First-principles data

- Ba4CuZn (P4/mmm), (110) surface, 11.3 Å film: r2SCAN meta-GGA mean nearest-neighbour distance 3.266 angstrom, slab thickness between the outermost nuclei 8.883 angstrom, minimum atomic pair distance r_min 3.127 angstrom
- Ti5Co4Al (110) (P4/mmm), 4.1-Å-thick slab: DFT (PBEsol) mean nearest-neighbour distance 2.379 angstrom, slab thickness between the outermost nuclei 2.186 angstrom, minimum atomic pair distance r_min 2.302 angstrom
- LiZrRhPb (110) (F-43m), 13.7-Å-thick slab: r2SCAN meta-GGA mean nearest-neighbour distance 2.704 angstrom, slab thickness between the outermost nuclei 14.33 angstrom, minimum atomic pair distance r_min 2.596 angstrom
- BaSr3Sb2O (100) (I4mm), 12.4-Å-thick slab: r2SCAN meta-GGA mean nearest-neighbour distance 2.856 angstrom, slab thickness between the outermost nuclei 10.51 angstrom, minimum atomic pair distance r_min 2.450 angstrom
- Ag8In (001) (I4/mmm), 6.2-Å-thick slab: r2SCAN meta-GGA mean nearest-neighbour distance 2.882 angstrom, slab thickness between the outermost nuclei 4.385 angstrom, minimum atomic pair distance r_min 2.867 angstrom
- MnFe2Al3, film with its surfaces parallel to the (101) planes, roughly 8 Å in thickness, a {310} face of the cubic parent, outermost aluminum substituted with cadmium: DFT (PBEsol) mean nearest-neighbour distance 2.501 angstrom, distance between the outermost atomic planes 8.018 angstrom, first-neighbor distance from a substitutional site to the film's host atoms 2.706 angstrom
- Y5CS5 (C2/m), (100) surface, 11.5 Å film: r2SCAN meta-GGA mean nearest-neighbour distance 2.598 angstrom, slab thickness between the outermost nuclei 9.982 angstrom, minimum atomic pair distance r_min 2.380 angstrom
- ordered SnS0.5Se1.5 (R-3m), two-dimensional structure, 2-layer: HSE06+D3 mean nearest-neighbour distance 2.644 angstrom, distance between the outermost atomic planes 9.633 angstrom, average spacing between neighboring layers 6.471 angstrom
- Li3BrI2 (010) (Imm2), 13.1-Å-thick slab: HSE06 hybrid DFT mean nearest-neighbour distance 2.590 angstrom, slab thickness between the outermost nuclei 11.21 angstrom, minimum atomic pair distance r_min 2.490 angstrom
- Ba2VO4 (I4/mmm), (001) surface, 13.3 Å film: r2SCAN meta-GGA mean nearest-neighbour distance 2.155 angstrom, slab thickness between the outermost nuclei 10.26 angstrom, minimum atomic pair distance r_min 1.849 angstrom
- hR24-tungsten triboride (10-10), 6.0-Å-thick slab: r2SCAN meta-GGA mean nearest-neighbour distance 1.801 angstrom, slab thickness between the outermost nuclei 4.589 angstrom, minimum atomic pair distance r_min 1.587 angstrom
- CaMg5Cu2 (100) (Immm), 10.2-Å-thick slab: r2SCAN meta-GGA mean nearest-neighbour distance 2.715 angstrom, slab thickness between the outermost nuclei 8.517 angstrom, minimum atomic pair distance r_min 2.649 angstrom
- SrZrO3 (C2/c), (001) surface, 5.5 Å film: HSE06 hybrid DFT mean nearest-neighbour distance 2.028 angstrom, slab thickness between the outermost nuclei 5.209 angstrom, minimum atomic pair distance r_min 1.861 angstrom
- Ca2WO5 (001) (C2), 5.4-Å-thick slab: HSE06 hybrid DFT mean nearest-neighbour distance 1.945 angstrom, slab thickness between the outermost nuclei 3.256 angstrom, minimum atomic pair distance r_min 1.781 angstrom
- ordered Cd0.5Hg0.5Te (11-20) (P3m1), 9.2-Å-thick slab: HSE06 hybrid DFT mean nearest-neighbour distance 2.779 angstrom, slab thickness between the outermost nuclei 7.365 angstrom, minimum atomic pair distance r_min 2.753 angstrom
- Ca3Mg2Al7, film with its surfaces parallel to the (100) planes, thickness t ≈ 14 Å (ordered-cell indices), Ga substitution at the outermost Al sites: DFT (PBEsol) mean nearest-neighbour distance 2.872 angstrom
- ordered Sn0.75Ge0.25Se (010) (P2/c), 16.6-Å-thick slab: DFT (PBEsol) mean nearest-neighbour distance 2.731 angstrom, slab thickness between the outermost nuclei 14.47 angstrom, minimum atomic pair distance r_min 2.587 angstrom
- Ti3Nb2Ru5 (P2/m), (110) surface, 5.6 Å film: r2SCAN meta-GGA mean nearest-neighbour distance 2.491 angstrom, slab thickness between the outermost nuclei 4.638 angstrom, minimum atomic pair distance r_min 2.452 angstrom
- MgHf2Zr (110) (P4mm), 6.6-Å-thick slab: r2SCAN meta-GGA mean nearest-neighbour distance 3.047 angstrom, slab thickness between the outermost nuclei 4.399 angstrom, minimum atomic pair distance r_min 2.990 angstrom
- Au5Cu, film with its surfaces parallel to the (100) planes, about 10 Å thick, with zinc in place of the outermost gold: DFT (PBEsol) mean nearest-neighbour distance 2.605 angstrom, distance between the outermost atomic planes 8.066 angstrom, first-neighbor distance from a substitutional site to the film's host atoms 2.589 angstrom
- La3Ag4Sn2Ge2 (110) (C2/m), 6.5-Å-thick slab: r2SCAN meta-GGA mean nearest-neighbour distance 2.799 angstrom, slab thickness between the outermost nuclei 4.782 angstrom, minimum atomic pair distance r_min 2.577 angstrom
- Ni5Ga2Sb (100) (I4/mmm), 7.5-Å-thick slab: r2SCAN meta-GGA mean nearest-neighbour distance 2.425 angstrom, slab thickness between the outermost nuclei 6.080 angstrom, minimum atomic pair distance r_min 2.338 angstrom
- ordered HfS0.2Se1.8 (Cm), two-dimensional structure, 2-layer: r²SCAN+D3(BJ) mean nearest-neighbour distance 2.635 angstrom, distance between the outermost atomic planes 9.377 angstrom, average spacing between neighboring layers 6.202 angstrom
- MnPt4Ni5 (110) (P4/m), 8.4-Å-thick slab: r2SCAN meta-GGA mean nearest-neighbour distance 2.544 angstrom, slab thickness between the outermost nuclei 7.411 angstrom, minimum atomic pair distance r_min 2.494 angstrom
- AmCl3 (P63/m), (0001) surface, 8.2 Å film: DFT (PBEsol) mean nearest-neighbour distance 2.686 angstrom, slab thickness between the outermost nuclei 6.828 angstrom, minimum atomic pair distance r_min 2.662 angstrom
- Sc4TiSb5, film with its surfaces parallel to the (001) planes, roughly 14 Å in thickness, a {100} face of the cubic parent, outermost scandium substituted with lanthanum: DFT (PBEsol) mean nearest-neighbour distance 2.873 angstrom, distance between the outermost atomic planes 13.17 angstrom, first-neighbor distance from a substitutional site to the film's host atoms 2.975 angstrom
- MoAlSb, film with its surfaces parallel to the (100) planes, about 9 Å thick, with gallium in place of the outermost aluminum: DFT (PBEsol) mean nearest-neighbour distance 2.725 angstrom, distance between the outermost atomic planes 7.139 angstrom, first-neighbor distance from a substitutional site to the film's host atoms 2.794 angstrom
- Ag4In5 (C2/m), (100) surface, 10.0 Å film: DFT (PBEsol) mean nearest-neighbour distance 2.871 angstrom, slab thickness between the outermost nuclei 10.02 angstrom, minimum atomic pair distance r_min 2.786 angstrom
- stibnite Sb2S3 (Pnma), sheet, 1 layer: r²SCAN+D3(BJ) mean nearest-neighbour distance 2.491 angstrom, distance between the outermost atomic planes 4.859 angstrom, a 3.798 angstrom, cell parameter along the b axis 11.13 angstrom
- TlO3Cl (R3m), (11-20) surface, 11.9 Å film: r2SCAN meta-GGA mean nearest-neighbour distance 1.765 angstrom, slab thickness between the outermost nuclei 11.12 angstrom, minimum atomic pair distance r_min 1.482 angstrom
- Cs2Zn2STe2 (110) (C2/m), 8.2-Å-thick slab: HSE06 hybrid DFT mean nearest-neighbour distance 2.680 angstrom, slab thickness between the outermost nuclei 7.743 angstrom, minimum atomic pair distance r_min 2.239 angstrom
- NbMo2Al8, film with its surfaces parallel to the (100) planes, thickness t ≈ 14 Å (ordered-cell indices), Cu substitution at the outermost Al sites: DFT (PBEsol) mean nearest-neighbour distance 2.624 angstrom, distance between the outermost atomic planes 12.78 angstrom, first-neighbor distance from a substitutional site to the film's host atoms 2.496 angstrom